Simulation summary

| formula | symmetry | system | functional | remark | binding energy of interstitial B to the vacancy (positive if they attract, without zero-point energy) [eV] | binding energy of interstitial B to the vacancy (positive if they attract, with zero-point energy from r2SCAN) [eV] |
|---|---|---|---|---|---|---|
| cubic tungsten mononitride | Pm-3m | B bound to the W vacancy, B next to 3 N | PBEsol on rescaled r2SCAN geometries | not checked against measurements | 0.97 | 0.97 |